[DFT-PBEsol] Ag2O4SiZn (Pc), -1.6% (001) biaxial strain: electron effective mass m* = 0.31 m₀
[r²SCAN+D3(BJ)] C4H16Cl6N2Pt (Immm), at 4 GPa: electron effective mass m* = 1.06 m₀